{"compound": "Ag2CrGe8Te11", "space_group": "P1", "method": "DFT-r2SCAN", "bulk elastic modulus [GPa]": 35}
{"compound": "monoclinic Cd₁₁Zn₄AlPTe₁₅", "space_group": "No. 8", "method": "DFT-HSE06", "formation energy from the elements [eV/atom]": -0.6}